Computed values

compound, method, remark, result, experiment
Nb3TeI7 bilayer, r²SCAN+rVV10, -, work of separation W_sep 0.262 J/m2; interlayer shear stiffness 14.3 GPa/nm; interlayer gap between outermost atomic planes 3.082 Å, -
rhombohedral copper aluminum oxide (01-12)/tetragonal Ba2ZrO4(001) junction, r²SCAN+rVV10 with HSE06 band edges, -, VBM of CuAlO2 relative to Ba2ZrO4 1.45 eV; CBM of CuAlO2 relative to Ba2ZrO4 0.33 eV, -
"crystalline HfMoN2 deposited on a-ZrO2, with 4.5 O/nm² at the interface", r²SCAN with HSE06 band edges, a learned potential made the glass; doubtful, Schottky barrier to the valence band 3.246 eV, -
"indium phosphide–In0.5625Al0.4375As0.9375P0.0625 heterointerface, strained to InP (001)", HSE06 with spin–orbit coupling, -, CBM of In0.5625Al0.4375As0.9375P0.0625 relative to InP 0.158 eV; VBM of InP relative to In0.5625Al0.4375As0.9375P0.0625 -0.201 eV; calculated E_g(InP) 1.384 eV; calculated E_g(In0.5625Al0.4375As0.9375P0.0625) 1.341 eV, -
Ga(010) on ZnF2(110) (rutile structure), r²SCAN+rVV10, -, interfacial distance 1.68 Å, -
a-Zr0.7La0.3O1.13N0.48 on top of 4H-SiC, r²SCAN with hybrid band edges, a learned potential made the glass; this method failed a lab check: barrier for electrons, CBM of Zr0.7La0.3O1.13N0.48 relative to 4H-SiC -0.39 eV, -
β-Ga2O3(100)/niobium monosulfide interface, r2SCAN, -, interface energy per unit area -0.50 J/m2, -
Ni4B3 on AlN(10-10), r2SCAN, -, interface energy per unit area 2.13 J/m2, -
Mg5Ga2 on Ge(110), r2SCAN, -, interface energy per unit area 0.50 J/m2, -
single-layer α-In2Se3 (tetrahedral indium down)/tantalum carbide (100), r²SCAN+rVV10, -, work of adhesion W_adh for rigid separation 0.519 J/m2; interlayer distance 3.107 Å; work function Φ of the contact 3.597 eV; vacuum-level shift ΔE_vac upon sheet adsorption 1.726 eV, -
gallium phosphide (110)/C49-TiSi2 interface, r2SCAN, -, interface energy per unit area 0.89 J/m2, -
tetragonal AlInP2(100) [zincblende (110)]/cubic gallium arsenide (110) junction, r²SCAN+rVV10 with dielectric-dependent hybrid r²SCAN band edges, not checked against measurements, VBM of AlInP2 relative to GaAs -0.70 eV; CBM of AlInP2 relative to GaAs 0.32 eV, "the interface of GaAs with In0.5Al0.5P: valence band offset = 0.62 eV (GaAs's edge is the higher), conduction band offset = 0.31 eV (In0.5Al0.5P's edge is the higher)"
Cm ScAl3N4(010) [wurtzite (11-20)] on I-42d CuBSe2(101), r²SCAN+rVV10 with HSE06 band edges, -, VBM of ScAl3N4 relative to CuBSe2 -1.83 eV; CBM of ScAl3N4 relative to CuBSe2 0.86 eV, -
YNi on Ge(110), r²SCAN with HSE06 band edges, this method failed its lab check, Schottky barrier to the conduction band 0.54 eV; Schottky barrier to the valence band 0.12 eV, -
Fm-3m CoSi2(110) on C2/c VS4(010), r²SCAN+rVV10, -, minimum interfacial distance 2.07 Å; dipole-induced potential shift at the interface 0.33 eV, -
crystalline Au3Cu on amorphous ZrO2 with 4.5 O/nm² between them, r2SCAN, a learned potential made the glass; this method failed its lab check, EWF 5.957 eV, -